With PET-OMat-S (machine-learned potential), we obtain for Co7Ni in Pmm2, No. 25 ((001)-plane biaxial strain: +0.75%) a volume per atom of 10.9 Å³ per atom.

Calculations on La2Pt3Pd3 in P-4m2, No. 115 ((100)-plane biaxial strain: -1%) with DFT-LDA yield a cell parameter along the c axis of 8.150 Å, a mass density of 14.02 g/cc, a mean nearest-neighbour distance of 2.888 Å, a shortest Pt–neighbor distance in the first coordination shell of 2.887 Å, a distance from Pt to its farthest first-shell neighbor of 2.931 Å and an out-of-plane strain normal to (100) of 1.220 %.

Calculations on HfTiSn2S8 in C2/m, No. 12 with r2SCAN meta-GGA yield a lattice constant a of 12.48 Å, a b-axis lattice constant of 7.338 Å, a cell parameter along the c axis of 7.140 Å, a mass density of 4.388 g/cc, a mean nearest-neighbour distance of 2.498 Å and a β (conventional cell) of 123.5 °.

Calculations on HfTi3O8 in Imm2, No. 44 with DFT (PBE) yield a ΔE vs. Cmmm order of -0.853 meV atom⁻¹.